compound; symmetry; case; method; remark; result
Sc3Cu3SiGe2 (10-10); P-62m; film thickness 5.6 Å; PET-OMAD-S (machine-learned potential); -; specific surface energy 1.8 J/m^2
SbTeSe (100); C2/m; film thickness 12.5 Å; mTASK; -; work function φ 5.3 eV
AuCuSn2; R-3; -; hybrid DFT (HSE06); doubtful: it includes the strain energy of another functional's geometry; formation energy per atom -0.1 eV atom⁻¹
tungsten ruthenium cobalt silicide (WRuCoSi3); Pmm2; -; PBEsol+DMFT; -; "max. long-lived d moment (PM state) 0.060 Bohr magnetons; maximum instantaneous local moment of a d shell 1.427 Bohr magnetons; quasiparticle mass enhancement 1/Z 1.068"
Pb3SSe2; C2/c; (010) surface, 19.2 Å film; hybrid DFT (HSE06); doubtful: it includes the strain energy of another functional's geometry; specific surface energy 0.4 J/m^2
hafnium niobium nitride (HfNbN2); P-6m2; P_N (next to 3 Hf and 3 Nb), 1 of 24 replaced; PET-MAD-S 1.6 (machine-learned potential); -; substitution energy 3.7 eV
zirconium nickel antimonide (Zr2Ni2Sb); P4/mbm; (100) surface, film thickness 10.2 Å; HSEsol; -; work function φ 3.5 eV
Mg2Sc2Zr intermetallic; -; (001)-oriented film, ≈11-Å-thick layer with the outermost Mg substituted by Hg, indices in the ordered crystal's lattice basis; vdW-DF-cx; -; near-Fermi-level density of states (DOS, window half-width ≈ 0.2 eV) 1.194 states/eV per atom
sodium thallium bromide (Na3Tl2Br5); C2/m; -; r2SCAN+SOC; doubtful: it includes the strain energy of another functional's geometry; formation energy per atom -1.5 eV atom⁻¹
niobium silver tin carbide (Nb4AgSnC2); P-6m2; Ag_Sn^0, 32 atoms/cell; DFT (r2SCAN); -; near-Fermi-level density of states (DOS, window half-width ≈ 0.4 eV) 0.482 states/eV per atom
strontium yttrium telluride (Sr4YTe5); I4/m; (110) surface, film thickness 21.7 Å; DFT (PBEsol); -; work function φ 2.3 eV
rock salt ScSe; -; Ta_Sc, 1 of 16 replaced; DFT (LDA); doubtful: it includes the strain energy of another functional's geometry; substitution energy 3.6 eV